Calculated properties

r²SCAN run on VSi2 (I4/mmm) finished: bulk resistivity times mean free path along the axis where the product is largest = 13.4 ×10⁻¹⁶ Ω m²